Compound  Case  Theory  Remark  out-of-plane dielectric constant between fields of ±1 MV/cm  Polarization change ΔP⊥ under 1 MV/cm applied normal to the layers [μC/cm²]  Stored energy density U at 1 MV/cm along the stacking direction [J/cm³]
perovskite superlattice with SrTiO3 and SrZrO3 layered parallel to the (001) plane  2 and 2 cation planes in turn, stress-free, space group Pmc21, pseudocubic axes a ≤ b, single domain at 0 K and fixed strain  GGA-PBEsol  the same calculation in r2SCAN+rVV10 missed its lab check; the cell is polar, so this may be a frozen ferroelectric's response; omits the quantum motion that keeps real SrTiO3 non-polar  56.9  4.95  2.47